Simulation summary

r2SCAN+SOC gives free carriers (electrons) in cubic BaZrO$_{3}$ [Pm$\bar{3}$m] a Seebeck coefficient at 600 K (doping 1e+18 per cm³) of -634 μV/K, a Seebeck coefficient at 600 K (doping 1e+19 per cm³) of -436 μV/K, a Seebeck coefficient at 600 K (doping 1e+20 per cm³) of -247 μV/K and a Seebeck coefficient at 600 K (doping 1e+21 per cm³) of -98 μV/K.
r2SCAN predicts that SrGa$_{2}$SnO$_{6}$ [R$\bar{3}$] (for T = 300 K) has a lattice thermal conductivity (a) of 7.5 W/(m K), a lattice thermal conductivity (b) of 7.5 W/(m K) and a lattice thermal conductivity (c) of 3.7 W/(m K).
PBEsol predicts that CaCo2P2 [I4/mmm] has a plasma energy (carriers by spin, majority) of 3.0 eV, a states at Fermi level (carriers by spin, majority) of 0.34 per eV per atom, an electron phonon coupling lambda (carriers by spin, majority) of 0.42, a transport electron phonon coupling (carriers by spin, majority) of 0.44, a plasma energy (carriers by spin, minority) of 2.6 eV and a states at Fermi level (carriers by spin, minority) of 0.18 per eV per atom.
r2SCAN gives CaAuO2 [C2/m] a static permittivity of 16.1.
r2SCAN+rVV10 gives MoSeS [P$\bar{3}$m1] a mean linear thermal expansion at 300 K of 7.0 ppm/K, a mean linear thermal expansion from 300 to 1000 K of 7.5 ppm/K, a fully quasi harmonic thermal expansion at 300 K of 7.3 ppm/K, a mean Gruneisen parameter at 300 K of 0.38, a thermal pressure at 300 K of 0.70 MPa/K and a zero point swelling of 0.33 % of volume.
r2SCAN+U gives elpasolite Rb$_{2}$NaFeF$_{6}$ an isochoric specific heat at 298 K of 0.609 J/(g K).
HSE06+SOC predicts that holes in SiSe$_{2}$ [I4/mcm] has a highest power factor over relaxation time (300 K) of 5.1 ×10¹⁰ W/(m K² s), a highest power factor over relaxation time (600 K) of 16 ×10¹⁰ W/(m K² s) and a highest power factor over relaxation time (900 K) of 27 ×10¹⁰ W/(m K² s).
r2SCAN+U predicts that CaLaCoNbO$_{6}$ [Pc] (for T = 600 K) has a frequency below which heat is carried (50%) of 53 cm-1 and a frequency below which heat is carried (90%) of 218 cm-1.
r2SCAN predicts that Ni$_{2}$PdSb$_{6}$ [P$\bar{3}$1m] has a states at Fermi level with spin-orbit coupling of 0.35 per eV per atom.
r2SCAN gives Li$_{2}$CaHfF$_{8}$ [I$\bar{4}$] an elastic constant (C11) of 128 GPa, an elastic constant (C12) of 53.1 GPa, an elastic constant (C13) of 59.6 GPa, an elastic constant (C33) of 153 GPa, an elastic constant (C44) of 37.4 GPa and an elastic constant (C66) of 21.7 GPa.
r2SCAN gives CoMo$_{2}$S$_{4}$ [C2/c] an energy of formation of -0.76 eV per atom.
r2SCAN+rVV10 gives Cu$_{2}$CrS$_{4}$ [I$\bar{4}$2m] a vibrational free energy (50 K) of 46 meV/atom, a vibrational free energy (100 K) of 43 meV/atom, a vibrational free energy (200 K) of 28 meV/atom, a vibrational free energy (298 K) of 5 meV/atom, a vibrational free energy (600 K) of -108 meV/atom and a vibrational free energy (1000 K) of -315 meV/atom.